Calculated properties

ordered CdAs0.5P0.5 in P212121, No. 19 by DFT (r2SCAN) => magnetic moment 0.00 μ_B/atom
AcInGa in P63mc, No. 186 by r2SCAN+rVV10 => magnetic moment 0.00 μ_B/atom